## rhombohedral BGa4P4Sb (space group R3m)
DFT (PBEsol) results
mean atomic volume: 19.8 Å^3/atom

## RuNiAl2 (space group Fm-3m)
DFT (PBEsol) results
a-axis lattice constant: 5.841 Å
ρ: 7.122 g/cm³
mean nearest-neighbour (NN) spacing: 2.529 Å

## LaScSb (space group P4/nmm)
SevenNet-l3i5 (machine-learned potential) results
ω_max(Γ) of the simulation cell: 203.4 cm⁻¹

## tetragonal BaMn2Bi2 (space group I4/mmm), under an applied pressure of 0.5 GPa
DFT (r2SCAN) results
relative volume variation: -1.302 %

## Hg3ZnTe4 (space group Pm), -3.6% uniaxial strain along [100]
DFT (r2SCAN) results
a-axis lattice constant: 7.230 Å
cell length b: 4.598 Å
lattice parameter c: 7.970 Å
ρ: 7.381 g/cm³
mean nearest-neighbour (NN) spacing: 2.731 Å
shortest bond length from Te to its first coordination sphere: 2.628 Å

## Ga2Al3As3Sb2 (space group Imm2), +3% biaxial strain in the (001) plane
DSH results
calculated energy gap: 1.27 eV

## AlBN2 (space group P3m1), at 10 GPa
HSE06+BSE results
n at 589 nm including e–h interaction: 2.306

## orthorhombic Nb3Ru2Mo (space group Amm2)
DFT (PBEsol) results
polycrystalline longitudinal elastic wave velocity vl: 5.956 km/s
transverse sound velocity vt of the polycrystalline aggregate: 3.026 km/s
ΘD (elastic): 403.0 K

## tetragonal ZrIr2Zn (space group P4/mmm), biaxially strained by +1.5% in the (110) plane, cell otherwise fixed
DFT (r2SCAN) results
softest optical mode frequency at q = 0 (negative if unstable): 111.0 cm⁻¹

## monoclinic Li2TeSeO6F2 (space group Cm)
DFT (LDA) results
electron effective mass: 0.82 m_e

## trigonal Mg2SiO4 (space group P-3m1)
DFT (r2SCAN) results
softest optical mode frequency at q = 0 (negative if unstable): 154.2 cm⁻¹
average high-frequency dielectric constant: 2.710
polarization-averaged long-wavelength refractive index: 1.646
birefringence (ne − no): 0.025
experiment: Mg2SiO4 (forsterite): refractive index = 1.67 (at 589 nm, single value for birefringent crystal); Mg2SiO4 (forsterite, Pnma): size of the birefringence = 0.035 (at 589 nm, gamma minus alpha)

## monoclinic AgBi3O6 (space group P2/m), fixed CuBi3O6 cell
MACE-MPA-0 (machine-learned potential) results
remark: without LO-TO splitting
highest phonon wavenumber at q = 0 (without LO–TO splitting): 545 cm⁻¹

## tetragonal Pb2NbO4 (space group I4/mmm)
hybrid DFT (HSE06) results
calculated energy gap: 0.00 eV

## trigonal HfSn2S2Se4 (space group P3m1)
r2SCAN+rVV10 results
ΔEf: -0.88 eV/atom

## trigonal HfZrInN (space group P-3m1)
DFT (PBEsol) results
stiffness matrix element C33: 246.0 GPa
stiffness matrix element C44: 98.37 GPa
Poisson's ratio νH in the Hill approximation: 0.250
polycrystalline longitudinal elastic wave velocity vl: 5.241 km/s
transverse sound velocity vt of the polycrystalline aggregate: 3.027 km/s
ΘD (elastic): 391.2 K

## Cd4MgZnSe5Te (space group Cm), -1% biaxial strain in the (001) plane
r2SCAN0+SOC results
mean atomic volume: 27.9 Å^3/atom